Simulation summary

- LiAgPb₂Te₂F₂ (P4̄m2): HSE06 energy of mixing from AgPbTeF and LiPbTeF in the P4/nmm structure -5.268 meV/atom